At the DFT-r2SCAN level, CaAlSiH in P3m1 (remark: signs depend on the cell's orientation) shows an electronic EO coefficient r33^el of -9.60 pm/V, an electronic EO coefficient r51^el of -1.41 pm/V, an electronic EO coefficient r22^el of -0.40 pm/V and an electronic EO coefficient r13^el of -1.19 pm/V. According to DFT-r2SCAN, ZnAlON in Pmc21 (remark: signs depend on the cell's orientation) has an electronic EO coefficient r33^el of 0.80 pm/V, an electronic EO coefficient r42^el of -0.29 pm/V, an electronic EO coefficient r23^el of -0.30 pm/V, an electronic EO coefficient r13^el of -0.01 pm/V and an electronic EO coefficient r51^el of -0.01 pm/V. According to r²SCAN and r²SCAN+rVV10, AgGaSnSe4 in I-4 (remark: signs depend on the cell's orientation) has an electronic EO coefficient r41^el of -4.07 pm/V, an electronic EO coefficient r63^el of -4.22 pm/V, an electronic EO coefficient r13^el of 0.82 pm/V and an electronic EO coefficient r51^el of 0.79 pm/V. According to r²SCAN and r²SCAN+rVV10, Ag2SiTe3 in Cmc21 (remark: signs depend on the cell's orientation) has an electronic EO coefficient r33^el of -7.87 pm/V, an electronic EO coefficient r51^el of 4.18 pm/V, an electronic EO coefficient r13^el of 4.81 pm/V, an electronic EO coefficient r23^el of 4.09 pm/V and an electronic EO coefficient r42^el of 3.48 pm/V. According to r²SCAN and r²SCAN+rVV10, Te2SO7 in Pmn21 (remark: signs depend on the cell's orientation) has an electronic EO coefficient r33^el of 1.17 pm/V, an electronic EO coefficient r51^el of 0.81 pm/V, an electronic EO coefficient r13^el of 0.80 pm/V, an electronic EO coefficient r23^el of -0.27 pm/V and an electronic EO coefficient r42^el of -0.26 pm/V. At the DFT-r2SCAN level, BiTa7O19 in P-6c2 (remark: signs depend on the cell's orientation) shows an electronic EO coefficient r22^el of 0.20 pm/V. At the DFT-r2SCAN level, Cu2GaAlS4 in I-42m (remark: signs depend on the cell's orientation) shows an electronic EO coefficient r41^el of -0.11 pm/V and an electronic EO coefficient r63^el of -0.12 pm/V. According to DFT-r2SCAN, SrBiO3 in R3 (remark: signs depend on the cell's orientation) has an electronic EO coefficient r41^el of 0.00 pm/V, an electronic EO coefficient r33^el of 1.41 pm/V, an electronic EO coefficient r51^el of 0.28 pm/V, an electronic EO coefficient r22^el of -2.96 pm/V, an electronic EO coefficient r11^el of 0.21 pm/V and an electronic EO coefficient r13^el of 0.22 pm/V. According to r²SCAN and r²SCAN+rVV10, InGeAsS in P3m1 (remark: signs depend on the cell's orientation) has an electronic EO coefficient r33^el of -4.50 pm/V, an electronic EO coefficient r51^el of -2.46 pm/V, an electronic EO coefficient r13^el of -1.95 pm/V and an electronic EO coefficient r22^el of -1.92 pm/V. According to r²SCAN and r²SCAN+rVV10, Cd2SeS in P3m1 (remark: signs depend on the cell's orientation) has an electronic EO coefficient r33^el of 2.50 pm/V, an electronic EO coefficient r13^el of -0.89 pm/V, an electronic EO coefficient r51^el of -0.88 pm/V and an electronic EO coefficient r22^el of 0.41 pm/V. At the DFT-r2SCAN level, AgSc5S8 in F-43m (remark: signs depend on the cell's orientation) shows an electronic EO coefficient r41^el of -1.38 pm/V. According to r²SCAN and r²SCAN+rVV10, Ba2SrBi2 in Cmc21 (remark: signs depend on the cell's orientation) has an electronic EO coefficient r23^el of 2.26 pm/V, an electronic EO coefficient r42^el of 2.23 pm/V, an electronic EO coefficient r13^el of -0.50 pm/V, an electronic EO coefficient r51^el of -0.50 pm/V and an electronic EO coefficient r33^el of -0.98 pm/V.